We ran DFT-r2SCAN on monoclinic Pb$_2$BiSbSe$_5$ in Cm, No. 8 (in the unit cell of Sn$_2$BiSbSe$_5$) (remark: without LO-TO splitting) and found that its highest-frequency Γ mode without LO–TO splitting is 182 cm⁻¹.